Computed values

optB88-vdW predicts that neutral As_Pd (11-fold site) in tetragonal zirconium palladium arsenide ZrPd5As in P4/mmm (28-site supercell, all Δμ = 0 relative to the elemental phases) (remark: doubtful: it includes the strain energy of another functional's geometry) has a defect formation energy of 1.86 eV.